- cubic Rh in Fm-3m, cleavage along a (111) plane doped with Se at Rh sites, Se coverage 4.0 atoms nm⁻² or 1 per 4 primitive 1×1 cells, no net cell charge, cleavage through a 2.19 Å interlayer gap: r2SCAN+rVV10 on r2SCAN geometries (remark: not checked against measurements; r2SCAN probably overstates the clean faces' magnetism) relaxed work of separation (both faces together) 3.94 J/m²